Computed values

crystal	system	theory	remark	result
amorphous indium gallium zinc oxide with an atomic ratio of In:Ga:Zn = 1:1:2	O atom (bonded to 2 In and 2 Zn at 2.01 to 2.31 Å), undefected host, quenched structure no. 4	r2SCAN with semicore states	such values missed their lab check; a learned potential made the glass; the sign means little, as η is near 1	¹⁷O quadrupolar coupling constant C_Q -3.00 MHz
melt-quenched amorphous InGaZnO4 (quench rate 3 K/ps)	O atom (bonded to 3 In and 1 Zn; 3.68 Å from the defect) at interstitial H (charge +1; as a hydroxyl; nearest metals In at 2.5 Å, In at 2.7 Å, In at 2.7 Å, Zn at 2.7 Å and Ga at 2.7 Å)	LAK on r2SCAN geometries	such values missed their lab check; a learned potential made the glass	¹⁷O quadrupolar coupling constant C_Q -2.47 MHz
amorphous indium gallium zinc oxide with an atomic ratio of In:Ga:Zn = 4:2:3	O atom (bonded to 2 In and 1 Ga at 1.87 to 2.09 Å), undefected host, quenched structure no. 4	LAK on r2SCAN geometries	such values missed their lab check; a learned potential made the glass	¹⁷O quadrupolar coupling constant C_Q 4.50 MHz
amorphous indium gallium zinc oxide with an atomic ratio of In:Ga:Zn = 1:3:6	O atom (bonded to 2 In, 1 Ga and 1 Zn; 2.98 Å from the defect) at an O vacancy (charge 0; the missing O was bonded to 1 In, 2 Ga and 1 Zn; nearest metals Ga at 1.6 Å, Ga at 1.7 Å, Zn at 1.8 Å, In at 2.8 Å and Ga at 3.2 Å)	LAK on r2SCAN geometries	such values missed their lab check; a learned potential made the glass	¹⁷O quadrupolar coupling constant C_Q -2.51 MHz
amorphous In-Zn oxide (In:Zn = 1:3)	O atom (bonded to 1 In and 3 Zn; 3.86 Å from the defect) at interstitial H (charge +1; as a hydroxyl; nearest metals Zn at 2.5 Å, Zn at 2.5 Å, Zn at 2.6 Å, Zn at 2.6 Å and Zn at 2.6 Å)	HSE06 on r2SCAN geometries	such values missed their lab check; a learned potential made the glass; includes a lasting rearrangement of the glass	¹⁷O quadrupolar coupling constant C_Q -2.43 MHz
non-crystalline Ga-Zn oxide of metal composition Ga:Zn = 1:5	O atom (bonded to 2 Ga and 1 Zn; 3.08 Å from the defect) at interstitial H (charge -1; as H on metal; nearest metals Zn at 1.7 Å, Zn at 2.0 Å, Zn at 2.2 Å, Zn at 3.0 Å and Ga at 3.2 Å)	HSE06 on r2SCAN geometries	such values missed their lab check; a learned potential made the glass; usually not the lowest form at this charge	¹⁷O quadrupolar coupling constant C_Q 5.58 MHz
non-crystalline In-Ga oxide of metal composition In:Ga = 1:2	O atom (bonded to 1 In and 2 Ga; 2.72 Å from the defect) at an O vacancy holding one H (charge -1; as H on metal; the missing O was bonded to 4 In; nearest metals In at 2.0 Å, In at 2.1 Å, In at 2.2 Å, In at 2.8 Å and Ga at 3.3 Å)	HSE06 on r2SCAN geometries	such values missed their lab check; a learned potential made the glass; metals trap two of the electrons, and in HSE06 such forms are almost never as stable as charge +1; the sign means little, as η is near 1	¹⁷O quadrupolar coupling constant C_Q -4.56 MHz
amorphous In-Ga-Zn oxide (In:Ga:Zn = 2:1:1)	O atom (bonded to 2 In, 1 Ga and 1 Zn at 1.93 to 2.16 Å) (the higher in coupling of 2 such), defect-free, quenched sample 2	r2SCAN with semicore states	such values missed their lab check; a learned potential made the glass; the sign means little, as η is near 1	¹⁷O quadrupolar coupling constant C_Q -0.91 MHz
amorphous indium gallium zinc oxide with an atomic ratio of In:Ga:Zn = 1:2:1	O atom (bonded to 2 In and 2 Zn; 3.10 Å from the defect) at an O vacancy holding one H (charge -1; as H on metal; the missing O was bonded to 1 In, 1 Ga and 1 Zn; nearest metals In at 2.0 Å, Zn at 2.1 Å, Ga at 2.6 Å, Ga at 3.2 Å and Zn at 3.5 Å)	r²SCAN	such values missed their lab check; a learned potential made the glass; metals trap two of the electrons, and in HSE06 such forms are almost never as stable as charge +1; includes a lasting rearrangement of the glass	¹⁷O quadrupolar coupling constant C_Q 1.66 MHz; asymmetry parameter η of the electric field gradient tensor 0.66
amorphous In-Ga-Zn oxide (In:Ga:Zn = 1:3:2)	O atom (bonded to 2 Ga and 1 Zn; 3.80 Å from the defect) at interstitial H (charge -1; as H on metal; nearest metals Zn at 1.9 Å, In at 1.9 Å, Ga at 2.6 Å, In at 2.8 Å and Zn at 2.8 Å)	HSE06 on r2SCAN geometries	such values missed their lab check; a learned potential made the glass; usually not the lowest form at this charge; includes a lasting rearrangement of the glass	¹⁷O quadrupolar coupling constant C_Q 4.39 MHz
amorphous Ga2O3	O atom (bonded to 3 Ga; 3.45 Å from the defect) (the higher in coupling of 2 such) at an O vacancy holding one H (charge -1; as H on metal; the missing O was bonded to 4 Ga; nearest metals Ga at 1.2 Å, Ga at 1.5 Å, Ga at 3.2 Å, Ga at 3.4 Å and Ga at 3.4 Å)	r²SCAN	such values missed their lab check; a learned potential made the glass; metals trap two of the electrons, and in HSE06 such forms are almost never as stable as charge +1	¹⁷O quadrupolar coupling constant C_Q 4.86 MHz; asymmetry parameter η of the electric field gradient tensor 0.52
amorphous indium gallium zinc oxide with an atomic ratio of In:Ga:Zn = 2:1:2	O atom (bonded to 2 In and 1 Zn; 3.94 Å from the defect) at interstitial H (charge -1; as a hydroxyl; nearest metals Zn at 2.3 Å, Zn at 2.4 Å, In at 2.5 Å, In at 2.7 Å and In at 3.3 Å)	HSE06 on r2SCAN geometries	such values missed their lab check; a learned potential made the glass; metals trap two of the electrons, and in HSE06 such forms are almost never as stable as charge +1; includes a lasting rearrangement of the glass	¹⁷O quadrupolar coupling constant C_Q 3.89 MHz
amorphous In-Ga-Zn oxide (In:Ga:Zn = 3:1:1)	O atom (bonded to 2 In and 2 Ga; 3.72 Å from the defect) at an O vacancy holding two H (charge +2; as one H on metal and a hydroxyl; the missing O was bonded to 3 In; nearest metals In at 1.8 Å, In at 2.5 Å, In at 2.7 Å, Zn at 3.3 Å and In at 3.5 Å)	HSE06 on r2SCAN geometries	such values missed their lab check; a learned potential made the glass	¹⁷O quadrupolar coupling constant C_Q -2.56 MHz
non-crystalline Ga-Zn oxide of metal composition Ga:Zn = 1:1	O atom (bonded to 1 Ga and 2 Zn; 3.47 Å from the defect) at an O vacancy (charge 0; the missing O was bonded to 2 Ga and 2 Zn; nearest metals Ga at 1.4 Å, Ga at 1.6 Å, Zn at 2.3 Å, Zn at 2.8 Å and Zn at 2.9 Å)	r²SCAN	such values missed their lab check; a learned potential made the glass	¹⁷O quadrupolar coupling constant C_Q -4.56 MHz; asymmetry parameter η of the electric field gradient tensor 0.63
amorphous indium gallium zinc oxide with an atomic ratio of In:Ga:Zn = 5:1:3	O atom (bonded to 2 In and 1 Zn; 3.20 Å from the defect) at an O vacancy (charge +2; the missing O was bonded to 4 In; nearest metals In at 2.2 Å, In at 2.4 Å, In at 2.4 Å, In at 2.4 Å and Zn at 3.6 Å)	HSE06 on r2SCAN geometries	such values missed their lab check; a learned potential made the glass	¹⁷O quadrupolar coupling constant C_Q 4.38 MHz